DFT results

crystal, space group, system, functional, remark, (-1/0) CTL above the VBM [eV], (-1/0) CTL below the CBM [eV]
TaGaSrO5, No. 15, Mg_Ga, r2SCAN with HSE06 band edges, -, 1.15, 4.08
Mg3SeS2, Immm, N on Se's site, r2SCAN with HSE06 band edges, further charges may be stable, 0.60, 2.62